Calculated properties

Ba2LuPdO6 (Fm-3m)
functional: DFT (PBEsol)
ΔH_f: -2.26 eV per atom

Al1 As1 In4 N2 Sb2 (Cm)
functional: hybrid DFT (HSE06)
remark: doubtful: it includes the strain energy of another functional's geometry
ΔH_f: -0.02 eV per atom

Al2 Nb3 Ti1 W2 (I4mm)
functional: PET-OMAD-S (machine-learned potential)
ΔH_f: -0.18 eV per atom

Cd1 Cl8 Hg1 Pd1 Rb2 (Cm)
functional: optB86b-vdW
remark: doubtful: it includes the strain energy of another functional's geometry
ΔH_f: -1.30 eV per atom

Al4 In1 N5 (I-4m2)
functional: DFT (PBEsol)
ΔH_f: -1.12 eV per atom

Cu4 Ga1 Sc1 (Cmmm)
functional: hybrid DFT (HSE06)
remark: doubtful: it includes the strain energy of another functional's geometry
ΔH_f: -0.25 eV per atom

Au1 C2 Na1 (P4/mmm)
functional: DFT (r2SCAN)
ΔH_f: 0.13 eV per atom

Co1 Fe2 Ni2 Pt1 (P4mm)
functional: PET-OMat-S (machine-learned potential)
ΔH_f: -0.04 eV per atom

Al1 Ga1 La6 Zn4 (I4/mmm)
functional: optB86b-vdW
remark: doubtful: it includes the strain energy of another functional's geometry
ΔH_f: -0.37 eV per atom

W8AlB3 (P422)
functional: hybrid DFT (HSE06)
ΔH_f: -0.10 eV per atom

KNa3Cu2As2 (Pm)
functional: DFT (r2SCAN)
ΔH_f: -0.44 eV per atom

Al2 Y1 Zn3 (P6/mmm)
functional: PET-OMat-S (machine-learned potential)
ΔH_f: -0.25 eV per atom